Calculated properties

We ran r2SCAN+U+rVV10 on MnSb2H4F16 [#2] and found that its magnetization is 0.22 T.